Simulation summary

compound	space group	case	method	remark	result
TbHSe	P-6m2	-	r2SCAN	-	average volume per atom 16.8 Å3/atom
LiV3O4	Pm-3m	-	r2SCAN	-	largest atomic magnetic moment 1.87 μB; Js 0.00 T; abs((N_↑ − N_↓)/(N_↑ + N_↓)) at EF 0.00 %; ferromagnetic stabilization energy relative to the lowest competing magnetic order -322 meV per magnetic atom
chromium copper boride Cr₂CuB₂	I4̄m2	-	r2SCAN	-	heat of formation -0.27 eV atom⁻¹
Li6VO5Cl	F-43m	-	r2SCAN	-	crystallographic density Dx 2.34 g/cm³; E_hull (compound itself excluded from the hull) 26 meV atom⁻¹; cohesive energy Ec 4.60 eV atom⁻¹
CuGe2P3	Cc	-	HSE06 with spin-orbit coupling	-	ΔEg (smallest vertical gap minus band gap, HSE06 with SOC) 0.45 eV; HSE06 band gap reduction due to spin-orbit coupling 0.00 eV
tantalum vanadium carbide Ta₂V₂C₃	C2/m	(001) surface plane	r2SCAN	-	surface energy σ 2.41 J/m2
ordered CdSe₀.₇₅S₀.₂₅	P4̄3m	-	r2SCAN	-	magnetic moment 0.00 Bohr magnetons per atom
IrBe₄Al intermetallic	F4̄3m	-	HSE06	-	calculated lowest direct bandgap 1.42 eV; calculated SOC-corrected band gap 1.05 eV
iron cobalt silicide Fe₂CoSi₃	Cmmm	(151) surface plane	r2SCAN	-	surface energy σ 1.60 J/m2
scandium palladium germanide Sc₃Pd₄Ge	Im3̄m	-	r2SCAN	-	heat of formation -0.73 eV atom⁻¹
La2ZnO4	P42/ncm	-	r2SCAN+U	-	bulk elastic modulus 133 GPa
copper selenide Cu₇Se₄	P1̄	element: Cu, temperature: 600, vacancies: 0	PET-MAD corrected by r2SCAN, by classical dynamics	-	logarithm of the copper tracer diffusion coefficient D* (or its upper limit) in the pristine crystal at 600 K -5.08 log₁₀ of cm²/s; Arrhenius activation energy of copper diffusivity in the pristine bulk crystal from MD simulations using a DFT-corrected machine-learning potential 0.21 eV
CsLa2Y2Te5	R-3m	(0001) surface, another cut	r2SCAN+rVV10	-	surface energy σ 0.62 J/m2
Al₆AsP₅	Cm	point defect Si_{P}	the study of a defect (r2SCAN+rVV10, against HSE06's band edges)	-	defect formation energy (DFE) with EF at the center of the band gap, under defect-favoring growth conditions 1.15 eV
Th₂CN₄	P3̄m1	-	HSE06	-	calculated electronic band gap 3.11 eV
Mg₃YCa₃LiSeS₇	R3m	-	r2SCAN	-	average volume per atom 20.6 Å3/atom
AuSbF6	P-1	-	HSE06	-	calculated lowest direct bandgap 3.05 eV
titanium iron tin silicide Ti₂Fe₄SnSi	P4/mmm	(210) surface plane	r2SCAN	may be polar	surface energy σ 2.26 J/m2
titanium niobium aluminum silicide Ti₂Nb₃Al₂Si₂	Pnma	-	r2SCAN	-	average volume per atom 16.5 Å3/atom
V₃Ge₅As	C2	(131̄) surface plane	r2SCAN	-	surface energy σ 1.02 J/m2
Pb₃₁TeSe₃₂	Cm	-	HSEsol	-	heat of formation -0.55 eV atom⁻¹
calcium beryllium niobium fluoride Ca₇BeNb₈F₄₈	R3m	-	r2SCAN	-	average volume per atom 18.8 Å3/atom
WO₂F₂	Cmcm	-	r2SCAN+rVV10	-	average volume per atom 12.4 Å3/atom
silver palladium telluride AgPdTe₄	P3̄m1	-	rev-vdW-DF2	-	magnetic moment 0.00 Bohr magnetons per atom
Sr3MgCdSb2Te2	P3m1	-	G₀W₀@r2SCAN (with r2SCAN's spin-orbit coupling added)	-	calculated direct QP gap (G₀W₀+SOC) 1.66 eV; calculated energy of the minimum direct gap above Eg in G₀W₀ with SO coupling 0.00 eV
titanium vanadium silicide TiVSi	P6̄2m	-	PBEsol	-	largest atomic magnetic moment 0.39 μB; Js 0.13 T; abs((N_↑ − N_↓)/(N_↑ + N_↓)) at EF 43 %; ferromagnetic stabilization energy relative to the lowest competing magnetic order 6 meV per magnetic atom
Ca2Au2O7	Imma	-	HSE06	-	calculated lowest direct bandgap 1.80 eV
copper cadmium indium selenide Cu₂CdIn₂Se₅	Cm	-	HSE06	-	calculated lowest direct bandgap 0.60 eV; calculated SOC-corrected band gap 0.56 eV
Zr₂Sc₂GeS₈	C2/m	-	r2SCAN	-	shear modulus G 30 GPa; tensile modulus 72 GPa
LuInB₂O₆	R3̄	-	r2SCAN	-	magnetic moment 0.00 Bohr magnetons per atom
WTeSe	P6̄m2	-	HSE06	-	calculated electronic band gap 0.89 eV
Cd₃B₂O₆	R3̄c	(0001) surface plane	r2SCAN	-	surface energy σ 0.48 J/m2